When 2H-WS<sub>2</sub> (space group P63/mmc) doped with 2.3×10²¹ cm⁻³ iodine occupying 6.25% of the sulfur sites (bulk layered compound, periodic impurities in the neutral charge state, lattice vectors from r2SCAN+rVV10 before doping, SOC off) is calculated with HSE06 on r2SCAN+rVV10 geometries (remark: not checked against measurements; its carriers are neither clearly free nor bound), the shift of the valence band maximum on doping, referenced to the host atomic cores is -0.020 eV, the valence-band-edge spectral weight after doping is 94 % and the iodine character of the valence band edge is 0.5 %.
We ran LAK on r2SCAN geometries on In2O3 (Ia-3) with Re on 3.12% of the In sites (9.5×10²⁰ cm⁻³) (periodic array of neutral dopants, site beside 6 O, at the undoped r2SCAN lattice, site symmetry -3, no spin-orbit coupling) (remark: not checked against measurements) and found that its shift of the valence band maximum on doping, referenced to the host atomic cores is -0.049 eV, its valence-band-edge spectral weight after doping is 87 %, its rhenium character of the valence band edge is 0.2 %, its VB edge exchange splitting (minority spin minus majority spin) is 0.017 eV, its conduction-band shift ΔE<sub>c</sub> relative to the undoped crystal, aligned at the host cores is 0.031 eV and its remaining spectral weight at the bottom of the conduction band is 97 %.